First-principles data

Ca5AuZn4 (space group P4/mmm); r²SCAN; colour CIELAB (L*): 75; colour CIELAB (a*): 0.00; colour CIELAB (b*): -1; colour CIELAB (C*): 1
Pd4CuAu4 (space group I4/mmm); r²SCAN; permittivity at 633 nm (ε1): -8.4; permittivity at 633 nm (ε2): 16
Cu$_2$Cr$_2$O$_7$ (cuprous dichromate) (space group C2/c); HSE06; calculated band gap: 1.4 eV
PdClF$_2$ (space group P1); r²SCAN; electron density of states mass: 5.4 m_e; effective density of conduction states at 300 K: 3.1e+20 per cm³; distance to the next conduction band of its spin: 0.13 eV; hole mass: 1.1 m_e; hole density of states mass: 3.3 m_e; effective density of valence states at 300 K: 1.5e+20 per cm³
LiTl$_3$Mo$_2$O$_8$ (space group P6$_3$mc); HSE06; calculated least direct gap: 4.77 eV; calculated band gap with spin-orbit coupling: 4.52 eV; calculated least direct gap with spin-orbit coupling: 4.59 eV
SrGaSn (space group P3m1); r²SCAN; states at the Fermi level per eV per atom of its element (Sr 4d): 0.47; states at the Fermi level per eV per atom of its element (Ga 4s): 0.039; states at the Fermi level per eV per atom of its element (Ga 4p): 0.27; states at the Fermi level per eV per atom of its element (Sn 5s): 0.013; states at the Fermi level per eV per atom of its element (Sn 5p): 0.27
Y$_6$PtSe$_5$ (space group C2/m); r²SCAN; colour CIELAB (L*): 63; colour CIELAB (a*): 7; colour CIELAB (b*): 19; colour CIELAB (C*): 20
MnCo2NiGa4 (space group R-3m); r²SCAN; mean interband ε2 from 800 to 2500 nm: 19